Simulation summary

We ran DFT (PBEsol) on monoclinic InKCs2BrCl3 (space group Pm) (remark: doubtful) and found that its hole mass (harmonic mean over directions) is 1.244 m_e. When monoclinic AlGaIn3P5 (space group Cm) is calculated with DFT-LDA, the hole mass (harmonic mean over directions) is 0.188 m_e and the energy of mixing from Ga4AlP5 and In4AlP5 in the Imm2 structure is 6.885 meV/atom. When cubic Rb4H3Cl (space group Pm-3m) is calculated with r2SCAN meta-GGA, the hole mass (harmonic mean over directions) is 1.312 m_e, the shear modulus (Hill average) is 8.53 GPa, the Young's modulus (Hill average) is 21.23 GPa, the highest zone-centre vibration of the computed cell is 498.3 cm⁻¹, the energy of mixing from RbCl and RbH in the Fm-3m structure is 26.75 meV/atom and the Poisson's ratio (Hill average) is 0.244. When trigonal Hf2ZrSSe5 (space group P3m1) is calculated with r2SCAN+D3(BJ), the hole mass (harmonic mean over directions) is 0.288 m_e. When rhombohedral TiPbSc2O6 (space group R3) is calculated with DFT (PBEsol), the hole mass (harmonic mean over directions) is 6.066 m_e, the shear modulus (Hill average) is 61.10 GPa, the Young's modulus (Hill average) is 162.4 GPa, the elastic constant C11 is 269.8 GPa and the elastic constant C12 is 136.7 GPa. When dolomite-type MgSrC2O6 is calculated with r2SCAN meta-GGA (remark: doubtful), the hole mass (harmonic mean over directions) is 3.884 m_e. We ran r2SCAN meta-GGA on Ca3Ta2O8 (space group R-3m) (remark: doubtful) and found that its hole mass (harmonic mean over directions) is 2.587 m_e. We ran TASK on triclinic K2Se2P2TeS (space group P1) and found that its hole mass (harmonic mean over directions) is 1.303 m_e. We ran optB86b-vdW on monoclinic ordered AlSb0.6As0.4 (space group Cm) and found that its hole mass (harmonic mean over directions) is 0.201 m_e. We ran HSE06 hybrid DFT on rhombohedral CsCP (space group R3m) (remark: doubtful) and found that its hole mass (harmonic mean over directions) is 2.009 m_e. When cubic IrPbNaH6 (space group F-43m) is calculated with r2SCAN+rVV10 (remark: doubtful), the hole mass (harmonic mean over directions) is 2.154 m_e. We ran MGGAC on AuIrS2 (space group R-3m) and found that its hole mass (harmonic mean over directions) is 0.678 m_e. We ran r2SCAN meta-GGA on trigonal SnSrTeO6 (space group P312) and found that its hole mass (harmonic mean over directions) is 4.292 m_e. When trigonal Ga2Mg2Se5 (space group P-3m1) is calculated with r2SCAN+D3(BJ), the hole mass (harmonic mean over directions) is 0.628 m_e. When triclinic Sn4Al2O11 (space group P-1) is calculated with DFT (PBEsol) (remark: doubtful), the hole mass (harmonic mean over directions) is 5.795 m_e. We ran DFT-LDA on O3-CoNaO2 and found that its hole mass (harmonic mean over directions) is 4.193 m_e.